Computed values

alpha-Al2O3 (R-3c), interstitial H next to interstitial O, charge +1, C1 symmetry, local vibrational mode: the 3rd highest of 4, a bend or wag of H across its bond to O
functional: r²SCAN
harmonic vibrational frequency: 1219 1/cm
ω_harm (80-site cell, 1 k-point): 1220 1/cm
harmonic wavenumber with deuterium substituted for the hydrogen atom of the defect: 920 1/cm
¹⁸O-labelled mode wavenumber in the harmonic approximation (label replacing one ¹⁶O at 1.05 Å from the H of the defect): 1216 1/cm